Simulation summary

We ran DFT-r2SCAN on Ca6RhAg5 (Cmmm) and found that its mean atomic volume is 24 Å³ per atom. We ran r²SCAN+U on Bi₂FeF₈ (C2/m, monoclinic) and found that its mean atomic volume is 15 Å³ per atom. When CdNi₄O₈ (R3̄m, rhombohedral) is calculated with r²SCAN+U, the net magnetic moment μ is 0.0 μB per atom. When Ti₆NiCu (I4/mmm, tetragonal) is calculated with DFT-r2SCAN, the DOS at EF is 0.78 per eV per atom. When CoPt2Te6 (C2/m) is calculated with r²SCAN+rVV10, the DOS at EF is 0.33 per eV per atom. We ran DFT-r2SCAN on Mg₂RhSn₂ (C2/m, monoclinic) and found that its ΔEf is -0.3 eV per atom. We ran DFT-r2SCAN on Y₁₀In₃Te₃ (P6̄2m, hexagonal) and found that its plasma energy ħω_p is 1.51 eV, its rms band velocity at the Fermi level is 2.35 ×10⁵ m/s, its electrical resistivity times electron MFP is 57.4 ×10⁻¹⁶ Ω m², its minimum plasma frequency is 1.30 eV, its maximum Drude plasma frequency is 1.86 eV and its ρ × λ (best axis) is 41.6 ×10⁻¹⁶ Ω m². We ran DFT-r2SCAN on Ni6InSi (P4/mmm) and found that its Bader volume averaged over Ni sites is 11.2 Å3, its Bader volume averaged over In sites is 14.0 Å3 and its Bader volume averaged over Si sites is 10.8 Å3. We ran DFT-r2SCAN on Sc₃RhGa₃Si₂ (P6̄2m, hexagonal) and found that its absorption cross section per unit volume of a small sphere in water from 400 to 700 nm is 9.5 μm²/μm³ and its absorption cross section per unit volume of a small sphere in water from 700 to 1350 nm is 3.8 μm²/μm³. When La4BiSb2As (P2/m) is calculated with r²SCAN+rVV10, the wavelength at the reflectance minimum is 600 nm and the minimum reflectance of the dip is 34 %. When Hf₆NiP₂ (P6̄2m, hexagonal) is calculated with DFT-r2SCAN, the imaginary part of the interband dielectric function at 0.5 eV is 51, the imaginary part of the interband dielectric function at 0.75 eV is 28, the imaginary part of the interband dielectric function at 1 eV is 24, the imaginary part of the interband dielectric function at 1.25 eV is 26, the imaginary part of the interband dielectric function at 1.5 eV is 29 and the imaginary part of the interband dielectric function at 2 eV is 23. We ran DFT-r2SCAN on RhPd₃Sn₂ (Pmc2₁, orthorhombic) and found that its lightness in the CIE L*a*b* color space is 79, its CIELAB a* is 3, its colour coordinate b* is 5 and its colour coordinate C* (CIELAB) is 6.